Calculated properties

Crystal  Symmetry  Case  Functional  Remark  Result
Ti5VNi4  P4/m  (111) surface  r2SCAN  -  surface formation energy 2.16 J m-2
Sc3ZrN  P-3m1, No. 164  -  r2SCAN  the magnetic order is undecided  maximum local moment m_max 0.42 Bohr magnetons; volume magnetization μ_0M 0.00 T; absolute spin polarisation at the Fermi level 0.00 %; magnetic energy difference ΔE = E_other − E_FM (lowest-energy other order) -1 meV per magnetic atom